Calculated properties

According to RPBE on rescaled PBEsol geometries, the surface step with line direction [1-10] on the (110) plane of WSi2 (C11b structure, unreconstructed, one layer high, from the vicinal (3 3 -2) surface with terraces 11.7 Å wide, second lowest-energy edge termination in PBEsol at midway chemical potentials, whose least coordinated atom is Si with 5 neighbours, stoichiometric) (remark: such dipoles came out smaller than the few measured ones) has a dipole moment per step-edge period μ_step (positive for a work function decrease) of -0.248 D.
According to PBEsol, the surface step with line direction [010] on the (100) plane of Mo (space group Im-3m) (unreconstructed, one layer high, from the vicinal (901) surface with terraces 14.1 Å wide) (remark: rough, as it depends on the slab's thickness; such dipoles came out smaller than the few measured ones) has a dipole moment per step-edge period μ_step (positive for a work function decrease) of 0.021 D.
According to PBEsol, the open [11-2] step on the (111) surface of Al (space group Fm-3m) (unreconstructed, one layer high, from the vicinal (354) surface with terraces 11.4 Å wide) (remark: rough, as it depends on the slab's thickness; such dipoles came out smaller than the few measured ones) has a dipole moment per step-edge period μ_step (positive for a work function decrease) of -0.104 D.
At the r2SCAN+rVV10 on rescaled PBEsol geometries level, the open [1-100] step on the (0001) surface of Ru (space group P6_3/mmc) (unreconstructed, one layer high, from the vicinal (1 1 -2 11) surface with terraces 7.4 Å wide, mean of two alternating steps) (remark: such dipoles came out smaller than the few measured ones) shows a dipole moment per step-edge period μ_step (positive for a work function decrease) of 0.416 D.
According to LDA on rescaled PBEsol geometries, the surface step with line direction [011] on the (100) plane of TiN (space group Fm-3m) (unreconstructed, one layer high, from the vicinal (9 -1 1) surface with terraces 13.4 Å wide, second lowest-energy edge termination in PBEsol at midway chemical potentials, whose least coordinated atom is Ti with 3 neighbours, with 0.5 fewer N atoms per period than the crystal and its terraces would have) (remark: such dipoles came out smaller than the few measured ones) has a dipole moment per step-edge period μ_step (positive for a work function decrease) of -0.139 D.
According to RPBE on rescaled PBEsol geometries, the step (edge ∥ [011]) on the (100) surface (Al termination) of RuAl (space group Pm-3m) (unreconstructed, one layer high, from the vicinal (5 -1 1) surface with terraces 10.5 Å wide, second lowest-energy edge termination in PBEsol at midway chemical potentials, whose least coordinated atom is Al with 4 neighbours, with 1 more Al atom per period than the crystal and its terraces would have) (remark: such dipoles came out smaller than the few measured ones) has a dipole moment per step-edge period μ_step (positive for a work function decrease) of -0.674 D.
At the r2SCAN+rVV10 on rescaled PBEsol geometries level, the open [11-2] step on the (111) surface of CoSi2 (fluorite structure, unreconstructed, terrace ending in a whole Si-Co-Si layer, one layer high, from the vicinal (153) surface with terraces 5.6 Å wide, lowest-energy edge termination in PBEsol at midway chemical potentials, whose least coordinated atom is Si with 5 neighbours, with 1 more Si atom per period than the crystal and its terraces would have) (remark: such dipoles came out smaller than the few measured ones) shows a dipole moment per step-edge period μ_step (positive for a work function decrease) of 0.321 D.
According to LDA on rescaled PBEsol geometries, the open step along [11-2] on the (111) surface of NiSi2 (fluorite structure, unreconstructed, terrace ending in a whole Si-Ni-Si layer, one layer high, from the vicinal (132) surface with terraces 7.6 Å wide, third lowest-energy edge termination in PBEsol at midway chemical potentials, whose least coordinated atom is Ni with 4 neighbours, with 1 fewer Si atom per period than the crystal and its terraces would have) (remark: rough, as it depends on the slab's thickness; such dipoles came out smaller than the few measured ones) has a dipole moment per step-edge period μ_step (positive for a work function decrease) of -0.080 D.
At the RPBE on rescaled PBEsol geometries level, the A step (close-packed, with a square microfacet) on the (111) surface of Cu (space group Fm-3m) (unreconstructed, one layer high, from the vicinal (112) surface with terraces 5.8 Å wide) (remark: such dipoles came out smaller than the few measured ones) shows a dipole moment per step-edge period μ_step (positive for a work function decrease) of 0.105 D.
According to r2SCAN+rVV10 on rescaled PBEsol geometries, the surface step with line direction [010] on the (100) plane of Ir (space group Fm-3m) (unreconstructed, one layer high, from the vicinal (501) surface with terraces 9.6 Å wide) (remark: such dipoles came out smaller than the few measured ones) has a dipole moment per step-edge period μ_step (positive for a work function decrease) of 0.295 D.
At the RPBE on rescaled PBEsol geometries level, the step (edge ∥ [010]) on the (100) surface (Al termination) of NiAl (space group Pm-3m) (unreconstructed, one layer high, from the vicinal (301) surface with terraces 8.6 Å wide, lowest-energy edge termination in PBEsol at midway chemical potentials, whose least coordinated atom is Al with 8 neighbours, with 0.5 fewer Al atoms per period than the crystal and its terraces would have) (remark: such dipoles came out smaller than the few measured ones) shows a dipole moment per step-edge period μ_step (positive for a work function decrease) of -0.161 D.
According to LDA on rescaled PBEsol geometries, the A step (close-packed, with a square microfacet) on the (111) surface of Al3Sc (L12 structure, unreconstructed, one layer high, from the vicinal (223) surface with terraces 11.6 Å wide, second lowest-energy edge termination in PBEsol at midway chemical potentials, whose least coordinated atom is Al with 7 neighbours, with 0.33 fewer Sc atoms per period than the crystal and its terraces would have) (remark: such dipoles came out smaller than the few measured ones) has a dipole moment per step-edge period μ_step (positive for a work function decrease) of 0.321 D.
At the PBEsol level, the surface step with line direction [010] on the (100) plane of Rh (space group Fm-3m) (unreconstructed, one layer high, from the vicinal (701) surface with terraces 13.2 Å wide) (remark: such dipoles came out smaller than the few measured ones) shows a dipole moment per step-edge period μ_step (positive for a work function decrease) of 0.239 D.
At the r2SCAN+rVV10 on rescaled PBEsol geometries level, the step along [001] on the (110) surface of W (space group Im-3m) (unreconstructed, one layer high, from the vicinal (750) surface with terraces 13.4 Å wide) (remark: such dipoles came out smaller than the few measured ones) shows a dipole moment per step-edge period μ_step (positive for a work function decrease) of 0.320 D.
According to LDA on rescaled PBEsol geometries, the surface step with line direction [001] on the (110) plane of MoSi2 (C11b structure, unreconstructed, one layer high, from the vicinal (320) surface with terraces 11.3 Å wide) (remark: such dipoles came out smaller than the few measured ones) has a dipole moment per step-edge period μ_step (positive for a work function decrease) of -0.497 D.